Calculations on one Ne atom in reduced-density amorphous SiO2 (at one cell's bottleneck, centred 2.93 Å from the nearest atom of the undisturbed glass, closest contact Ne to O 2.95 Å) with r2SCAN on r2SCAN+rVV10 geometries (remark: not checked against measurements; the glass is a bond-switching model; a lower path may be missing; the top is approximate, as no saddle converged) yield a permeation barrier (highest point on the lowest-barrier path through the glass, relative to the free gas) of -0.02 eV and an activation energy for diffusion, from the most stable site to the top of the easiest path through the glass of 0.02 eV.